Formula & System & Functional & Remark & Result \\
\hline
a free-standing (-111) film of 6 cation layers cut from monoclinic (P21/c) ZrO2 & bare, doped with 2 N for O and 1 O vacancy per 44 Å² cell, dopants in the second cation layer & one-shot HSE06 on r2SCAN+rVV10 orbitals and geometries & not checked against measurements & energy of solution of nitrogen from NH$_{3}$, releasing H$_{2}$O 2.828 eV per N \\
a free-standing (001) film of 6 cation layers cut from polar orthorhombic (Pca21) HfO2 & polar axis c, 1×2 cell, with 2 × (OH⁻ added on the positive face and H⁺ added on the negative face), doped with 1 N for O and 1 F for O per 52 Å² cell, dopants in the outermost cation layer at the polarization's positive face & LDA on r2SCAN+rVV10 geometries & not checked against measurements; includes a lasting rearrangement of the host & solution energy (taking up HF and NH3 and giving off H2O) 0.686 eV per N \\
free-standing (100) slab of polar orthorhombic (Pca21) Hf$_{0.5}$Zr$_{0.5}$O$_{2}$ with 6 cation layers & polar axis c, Hf and Zr in alternate planes, 1×2 cell, bare, doped with 2 N for O and 1 O vacancy per 51 Å² cell, dopants in the middle layers & PBEsol on r2SCAN+rVV10 geometries & not checked against measurements; the doped film is only metastable & energy of solution of nitrogen from NH$_{3}$, releasing H$_{2}$O 2.924 eV per N \\